Formula; Space group; System; Method; Remark; Result
LaPtGe2Al; I4mm, #107; on the lattice of LaPtGe2Si; DFT-PBEsol; without LO-TO splitting; top zone-centre optical mode 375 1/cm
ScGe2; Cmcm; +3.6% uniaxial strain along [001]; LDA (VWN); -; density of electronic states g(E) within roughly 0.2 eV on either side of the Fermi level 0.403 states/eV per atom
cubic SrF2; Fm-3m, #225; +4.5% shear strain between [001] and [110]; DFT-r2SCAN; -; computed energy gap 7.57 eV
MgCd2Be2Te5; I-4m2; -; r2SCAN0; -; computed minimum direct band gap 3.403 eV